Computed values

ditantalum nitride (Ta₂N) (P3̄m1), H randomly substituted for N, 12.1 per 100 lattice sites, or 36% of the N sites by r²SCAN on PBEsol geometries (remark: a cell changed shape, which a film might not allow) -> approximate percentage of the projected density of states at EF on Ta atoms 96 %, approximate percentage of the projected density of states at EF on N atoms 4 %, approximate percentage of the projected density of states at EF on H atoms 0.0 %
rhodium aluminide (RhAl) (Pm3̄m), random vacancies on the Al sublattice, 6.1 per 100 lattice sites, or 12% of the Al sites by r²SCAN on PBEsol geometries -> approximate percentage of the projected density of states at EF on Rh atoms 96 %, approximate percentage of the projected density of states at EF on Al atoms 4 %
tantalum (Ta) (Im3̄m), randomly distributed H interstitials, 12.0 per 100 lattice sites by r²SCAN on PBEsol geometries -> approximate percentage of the projected density of states at EF on Ta atoms 100 %, approximate percentage of the projected density of states at EF on H atoms 0.0 %
PdAl (P2₁3), disorder due to antisite defects, long-range order parameter 0.75, where 1 is ordered and 0 random by r²SCAN on PBEsol geometries -> approximate percentage of the projected density of states at EF on Al atoms 15 %, approximate percentage of the projected density of states at EF on Pd atoms 85 %
molybdenum (Mo) (Im3̄m), P randomly substituted for Mo, 6.0 per 100 lattice sites by r²SCAN on PBEsol geometries -> approximate percentage of the projected density of states at EF on Mo atoms 99 %, approximate percentage of the projected density of states at EF on P atoms 1 %
ruthenium monosilicide (RuSi) (Pm3̄m), disorder due to antisite defects, long-range order parameter 0.51, where 1 is ordered and 0 random by r²SCAN on PBEsol geometries (remark: the lattice partly rebuilt itself on relaxing; a cell changed shape, which a film might not allow) -> approximate percentage of the projected density of states at EF on Si atoms 6 %, approximate percentage of the projected density of states at EF on Ru atoms 94 %
titanium disilicide (TiSi₂) (Fddd), B randomly substituted for Si, 6.2 per 100 lattice sites, or 9% of the Si sites by r²SCAN on PBEsol geometries -> approximate percentage of the projected density of states at EF on Ti atoms 82 %, approximate percentage of the projected density of states at EF on Si atoms 16 %, approximate percentage of the projected density of states at EF on B atoms 2 %
ruthenium aluminide (RuAl) (Pm3̄m), S randomly substituted for Al, 2.8 per 100 lattice sites, or 6% of the Al sites by r²SCAN on PBEsol geometries -> approximate percentage of the projected density of states at EF on Ru atoms 100 %, approximate percentage of the projected density of states at EF on Al atoms 0.0 %, approximate percentage of the projected density of states at EF on S atoms 0.0 %
scandium trialuminide (Al₃Sc) (Pm3̄m), random vacancies on the Al sublattice, 5.8 per 100 lattice sites, or 8% of the Al sites by r²SCAN on PBEsol geometries -> approximate percentage of the projected density of states at EF on Sc atoms 72 %, approximate percentage of the projected density of states at EF on Al atoms 28 %
non-crystalline Ni₂Si, melt-quenched by r²SCAN on PBEsol geometries (remark: a learned potential made the glass) -> rough fraction of the site-projected N(EF) on Ni sites 93 %, rough fraction of the site-projected N(EF) on Si sites 7 %
IrAl (Pm3̄m), Cl randomly substituted for Ir, 2.8 per 100 lattice sites, or 6% of the Ir sites by r²SCAN on PBEsol geometries (remark: many defects may have changed form on relaxing) -> approximate percentage of the projected density of states at EF on Ir atoms 95 %, approximate percentage of the projected density of states at EF on Al atoms 3 %, approximate percentage of the projected density of states at EF on Cl atoms 2 %
dimolybdenum nitride (Mo₂N) (I4₁/amd), Cl randomly substituted for N, 6.2 per 100 lattice sites, or 19% of the N sites by r²SCAN on PBEsol geometries (remark: the perfect host distorts too; even the perfect host changes shape in PBEsol, so it may not keep this structure; a cell changed shape, which a film might not allow; not fully relaxed) -> approximate percentage of the projected density of states at EF on Mo atoms 96 %, approximate percentage of the projected density of states at EF on N atoms 4 %, approximate percentage of the projected density of states at EF on Cl atoms 1 %
tungsten carbide (WC) (P6̄m2), Cl randomly substituted for C, 11.8 per 100 lattice sites, or 24% of the C sites by r²SCAN on PBEsol geometries -> approximate percentage of the projected density of states at EF on W atoms 93 %, approximate percentage of the projected density of states at EF on C atoms 4 %, approximate percentage of the projected density of states at EF on Cl atoms 3 %
non-crystalline W₂N, melt-quenched by r²SCAN on PBEsol geometries (remark: a learned potential made the glass) -> rough fraction of the site-projected N(EF) on W sites 93 %, rough fraction of the site-projected N(EF) on N sites 7 %
iridium monosilicide (IrSi) (Pnma), Si randomly substituted for Ir, 3.0 per 100 lattice sites, or 6% of the Ir sites by r²SCAN on PBEsol geometries (remark: a cell changed shape, which a film might not allow) -> approximate percentage of the projected density of states at EF on Si atoms 14 %, approximate percentage of the projected density of states at EF on Ir atoms 86 %
titanium trialuminide (Al₃Ti) (I4/mmm), random vacancies on the Al sublattice, D022 structure, 12.0 per 100 lattice sites, or 16% of the Al sites by r²SCAN on PBEsol geometries (remark: the lattice partly rebuilt itself on relaxing; a cell changed shape, which a film might not allow; not fully relaxed) -> approximate percentage of the projected density of states at EF on Ti atoms 89 %, approximate percentage of the projected density of states at EF on Al atoms 11 %
non-crystalline Rh₂₀Si₈₀, melt-quenched by r²SCAN on PBEsol geometries (remark: a learned potential made the glass) -> rough fraction of the site-projected N(EF) on Rh sites 50 %, rough fraction of the site-projected N(EF) on Si sites 50 %
cobalt disilicide (CoSi₂) (Fm3̄m), randomly distributed O interstitials, 2.9 per 100 lattice sites by r²SCAN on PBEsol geometries -> approximate percentage of the projected density of states at EF on Co atoms 78 %, approximate percentage of the projected density of states at EF on Si atoms 22 %, approximate percentage of the projected density of states at EF on O atoms 1 %
cobalt monosilicide (CoSi) (P2₁3), randomly distributed N interstitials, 6.2 per 100 lattice sites by r²SCAN on PBEsol geometries (remark: run without spin, though such a defect may be magnetic) -> approximate percentage of the projected density of states at EF on Co atoms 93 %, approximate percentage of the projected density of states at EF on Si atoms 5 %, approximate percentage of the projected density of states at EF on N atoms 2 %
nickel disilicide (NiSi₂) (Fm3̄m), randomly distributed O interstitials, 5.8 per 100 lattice sites by r²SCAN on PBEsol geometries (remark: not fully relaxed) -> approximate percentage of the projected density of states at EF on Ni atoms 66 %, approximate percentage of the projected density of states at EF on Si atoms 32 %, approximate percentage of the projected density of states at EF on O atoms 2 %
amorphous CuAl2, melt-quenched by r²SCAN on PBEsol geometries (remark: a learned potential made the glass) -> rough fraction of the site-projected N(EF) on Cu sites 57 %, rough fraction of the site-projected N(EF) on Al sites 43 %
Pt₂Al₃ (P3̄m1), random vacancies on the Pt sublattice, 6.0 per 100 lattice sites, or 15% of the Pt sites by r²SCAN on PBEsol geometries -> approximate percentage of the projected density of states at EF on Al atoms 25 %, approximate percentage of the projected density of states at EF on Pt atoms 75 %
tungsten disilicide (WSi₂) (I4/mmm), C randomly substituted for Si, 12.2 per 100 lattice sites, or 18% of the Si sites by r²SCAN on PBEsol geometries (remark: the lattice partly rebuilt itself on relaxing; a cell changed shape, which a film might not allow; some light atoms bonded to each other) -> approximate percentage of the projected density of states at EF on W atoms 82 %, approximate percentage of the projected density of states at EF on Si atoms 12 %, approximate percentage of the projected density of states at EF on C atoms 5 %
niobium trialuminide (Al₃Nb) (I4/mmm), random vacancies on the Al sublattice, D022 structure, 12.0 per 100 lattice sites, or 16% of the Al sites by r²SCAN on PBEsol geometries (remark: the lattice partly rebuilt itself on relaxing; a cell changed shape, which a film might not allow; not fully relaxed) -> approximate percentage of the projected density of states at EF on Al atoms 10 %, approximate percentage of the projected density of states at EF on Nb atoms 90 %